First-principles data

When tetragonal LiMgPO4 (lithium magnesium orthophosphate) in I-4, tetragonal is calculated with DFT-r2SCAN, the net magnetic moment μ is 0.0 Bohr magnetons per atom.

We ran DFT-PBEsol on rhombohedral Li5Tl2 in R-3m, rhombohedral and found that its net magnetic moment μ is 0.0 Bohr magnetons per atom.

We ran r2SCAN+rVV10 on tetragonal CaSnS2 in I4_1/amd, tetragonal and found that its net magnetic moment μ is 0.0 Bohr magnetons per atom.

When Ti2SbP in P63/mmc is calculated with DFT-r2SCAN, the net magnetic moment μ is 0.0 Bohr magnetons per atom.